First-principles data

AgTlInAlF6 [F-43m, #216] / HISS (remark: doubtful: the cell and its end members may not have kept one structure) / ΔE_mix vs. Fm-3m AgTl2AlF6 and Fm-3m AgIn2AlF6 -0.053 meV per atom